Calculated properties

When RhSnTe in P21/c, No. 14 (+1.5% biaxial strain in the (010) plane) is calculated with OFR2, the calculated bandgap energy is 0.23 eV.
We ran PBEsol+DMFT on C3Hf2Nb2 in C2/m, No. 12 and found that its calculated bandgap energy is 0.00 eV.
When ordered Ti2Zn0.5Cd0.5 in Pmmn, No. 59 is calculated with HSE06, the calculated bandgap energy is 0.00 eV.
We ran AM05 on BaNbO6PbTi in I4/mmm, No. 139 (at 4.5 GPa) and found that its calculated bandgap energy is 0.00 eV.
When γ-manganese(II) sulfide in P63mc, No. 186 (at 4.5 GPa) is calculated with PBEsol+SOC (remark: not the ground state), the calculated bandgap energy is 0.00 eV.
We ran PBEsol+DMFT on CsCl-type CoSi in Pm-3m (-0.5% uniaxial strain along [111]) and found that its calculated bandgap energy is 0.00 eV.
When PtS8TiZr2 in P2/m, No. 10 (+3.6% uniaxial strain along [010], other dimensions held) is calculated with LDA, the calculated bandgap energy is 0.16 eV.
We ran r²SCAN on Al4Cu3Pt9 in Amm2, No. 38 and found that its calculated bandgap energy is 0.00 eV.
When 1T-HfS2 in P-3m1 (+2% uniaxial strain along [0001]) is calculated with HSE12, the calculated bandgap energy is 2.24 eV. Experimentally, unstrained HfS2 (P-3m1) has a band gap of 1.96 eV.
We ran PBEsol on Co2Fe2Ga2NiPt in P-4m2, No. 115 and found that its calculated bandgap energy is 0.00 eV.
We ran RS-DDH on Bi4Co3IrTi4 in P-43m, No. 215 and found that its calculated bandgap energy is 0.77 eV.
We ran HSE06 on rutile nickel(II) fluoride in P42/mnm, No. 136 and found that its calculated bandgap energy is 5.99 eV. Experiment gives it a band gap of 9.0 eV.
We ran PBEsol on ordered Ga0.5Al0.5Bi in Pmm2, No. 25 (+3% biaxial strain in the (001) plane, other dimensions held) and found that its calculated bandgap energy is 0.00 eV.
We ran r²SCAN on CoGaNiTa in P4/nmm, No. 129 and found that its calculated bandgap energy is 0.00 eV.
When Al2CuPtTi2 in P-6m2, No. 187 (-1.6% uniaxial strain along [1-100]) is calculated with OFR2, the calculated bandgap energy is 0.00 eV.
We ran PBEsol on Ni5Al3 in Cmmm and found that its calculated bandgap energy is 0.00 eV.